GGA-PBEsol predicts that NiSbTe (#198) has a bulk modulus of 96 GPa.

HSE06+D3(BJ) gives Sb substituting for W in Ta2WMoS8 (P-6m2) (1 in 4) (remark: doubtful: the cells may differ in a second way, such as a distortion that only some of them made, so their differences needn't come from the stated change) a near-Fermi-level density of states (DOS, window half-width ≈ 0.4 eV) of 0.279 states/eV per atom.

HISS predicts that Cd substituting for Sc (Cd_Sc) (site 1 of 2) in MgSc₂SnN₄ (#25) (1 of 8 replaced) has a calculated widest DOS gap near the Fermi level E_F of 1.140 eV, a calculated HOMO-LUMO energy gap ΔE_HL of 1.105 eV, a total spin magnetic moment of the cell of 1 μ_B and a largest local spin magnetic moment μ_spin of 0.572 μ_B.

r²SCAN predicts that Bi substituting for Sn in SnGe11 (Cm) (1 in 4) has a substitution energy of 1.11 eV.

r²SCAN predicts that CuIn₂Se₃Cl(010) (#8) (8.2 Å thick film) has an average nearest-neighbor distance ⟨d_NN⟩ of 2.427 angstrom, a separation of the film's two opposite outermost atomic planes of 7.268 angstrom and a separation of the closest pair of atoms of 2.270 angstrom.

MGGAC gives the (11-20) surface of In2CoNiSb2 (R3m) (8.7 Å film) a near-Fermi-level density of states (DOS, window half-width ≈ 0.2 eV) of 0.559 states/eV per atom.

r²SCAN predicts that a neutral Mo vacancy defect (Vac_Mo) (site 2 of 3) in a sheet of NbMo₃S₈ (simulation box of 36 atoms) has a work function Φ of 6.04 eV.

GGA-PBEsol predicts that the (110) surface of Rb2CaBr4 (C2/m) (8.2 Å film) has an IP of 6.29 eV.

HSE predicts that PtCu (#26) has a calculated band gap E_g of 0.00 eV.

SevenNet-0 (machine-learned potential) gives HfZn₃Al₃ (#166) a polycrystalline shear modulus in the Voigt-Reuss-Hill approximation of 29.57 GPa, a polycrystalline Young's modulus (Hill) of 78.93 GPa, a C11 of 133.7 GPa, a C12 of 65.12 GPa, a C13 of 53.94 GPa and a C33 of 108.5 GPa.

PET-OMAD-S (machine-learned potential) predicts that Ba₂ScPd₄Sb₃ (#115) has a bulk modulus of 76 GPa.

HSE predicts that Al substituting for Zn (site 1 of 4) in MgZn7O8 (C2/m) (1 in 21) (remark: doubtful: it includes the strain energy of another functional's geometry) has a substitution energy of -2.08 eV.